r²SCAN gives In(Ge) (4-fold site) in Sc2Ni4GaGe3 in #115 (1 in 12) a lattice constant a of 3.874 Å, a c of 9.941 Å, an average distance from the dopant site to its 4 nearest neighbors of 2.525 Å and a relative change in mean atomic volume of 1.331 %.
r²SCAN predicts that Nb3W2Mo in #99 has a lattice constant a of 3.215 Å and a c of 9.743 Å.
r²SCAN predicts that RbFeO6I in #149 has a lattice constant a of 5.017 Å and a c of 6.392 Å.
r²SCAN predicts that Hf2N (dihafnium nitride) in #164 has a lattice constant a of 3.226 Å, a c of 5.161 Å, a ρ_calc of 13.24 g/cm3, an average nearest-neighbor distance ⟨d_NN⟩ of 2.259 Å and an avg. distance from Hf to its 3 NNs of 2.259 Å.
r²SCAN gives Ge(O) (6-fold site) in hexagonal lanthanum oxide (1 in 18) a lattice constant a of 3.971 Å, a c of 6.297 Å, an average distance from the dopant site to its 6 nearest neighbors of 2.976 Å and a relative change in mean atomic volume of 5.004 %.
r²SCAN gives Au5Ag in #187 a lattice constant a of 2.888 Å and a c of 14.52 Å.
rVV10 gives Ti(V) (site 1 of 2) in VSb2Se4 in #2 (1 in 4) a lattice constant a of 3.983 Å, a cell length b of 6.935 Å, a c of 14.35 Å, an average distance from the dopant site to its 6 nearest neighbors of 2.683 Å and a relative change in mean atomic volume of 0.452 %.
r²SCAN gives Sc substituting for Ti (10-fold site) in Ti3Cu4 in I4/mmm (1 in 15) a lattice constant a of 3.126 Å, a c of 19.82 Å, an average distance from the dopant site to its 10 nearest neighbors of 2.678 Å and a relative change in mean atomic volume of 0.989 %.
PBEsol predicts that Cl(O) in Eu2OI2 in #72 (1 in 6) has a lattice constant a of 7.302 Å, a cell length b of 12.44 Å, a c of 6.494 Å, an average distance from the dopant site to its 4 nearest neighbors of 2.832 Å and a relative change in mean atomic volume of 3.109 %.
rev-vdW-DF2 predicts that I(Se) (site 1 of 5) in Hf3ZrS3Se5 in #1 (1 in 10) has a lattice constant a of 3.701 Å, a cell length b of 6.403 Å, a c of 12.84 Å, an average distance from the dopant site to its 3 nearest neighbors of 2.943 Å and a relative change in mean atomic volume of 1.528 %.
r²SCAN predicts that Cl substituting for Se (3-fold site) in RbTlCdSe2 in C2/m (1 in 12) has a lattice constant a of 17.65 Å, a cell length b of 4.421 Å, a c of 9.944 Å, an average distance from the dopant site to its 3 nearest neighbors of 2.960 Å and a relative change in mean atomic volume of -1.250 %.
r²SCAN gives Zn(Ga) in LiCuGa2Se4 in #121 (1 in 10) a lattice constant a of 5.542 Å, a c of 11.63 Å, an average distance from the dopant site to its 4 nearest neighbors of 2.459 Å and a relative change in mean atomic volume of 0.106 %.
r²SCAN predicts that Au(Ti) in Cu3Au-type TiPt3 (25% Au) has a lattice constant a of 3.935 Å, an average distance from the dopant site to its 12 nearest neighbors of 2.833 Å and a relative change in mean atomic volume of 1.089 %.
r²SCAN gives IrRh2Al3 in #123 a lattice constant a of 2.981 Å and a c of 8.956 Å.
r²SCAN predicts that F substituting for P in MoP in P-6m2 (25% F) has a lattice constant a of 3.119 Å, a c of 3.355 Å, an average distance from the dopant site to its 6 nearest neighbors of 2.531 Å and a relative change in mean atomic volume of -1.851 %.
r²SCAN gives P(As) in Hf4IrAs in #124 (1 in 4) a lattice constant a of 6.458 Å, a c of 5.554 Å, an average distance from the dopant site to its 10 nearest neighbors of 2.789 Å and a relative change in mean atomic volume of -0.899 %.